We ran PET-OMat-S (machine-learned potential) on tetragonal Hf4AuIn3 (I4/mmm, tetragonal) and found that its lowest ω_opt(Γ) (< 0 if imaginary) is 61.80 1/cm.

When monoclinic HfTa2CrC4 (C2/m, monoclinic) is calculated with MACE-MPA-0 (machine-learned potential), the lowest ω_opt(Γ) (< 0 if imaginary) is 55.12 1/cm.

We ran PET-OMat-S (machine-learned potential) on tetragonal Ru3Ni (P4/mmm, tetragonal) and found that its lowest ω_opt(Γ) (< 0 if imaginary) is 138.3 1/cm.

When tetragonal Sr4In5La (P4/mmm, tetragonal) is calculated with MACE-MPA-0 (machine-learned potential), the lowest ω_opt(Γ) (< 0 if imaginary) is 33.22 1/cm.